Calculated properties

defect complex of an oxygen vacancy and an added hydrogen atom near the a-Al2O3/a-SiO2 heterointerface, d_int = 1.7 Å (in a-SiO2, from interface #1); r2SCAN meta-GGA (remark: one site in one model; one charge is only metastable; the same calculation in HSE06 missed its lab check); (+1/0) charge transition level above the VBM of amorphous Al2O3: 4.94 eV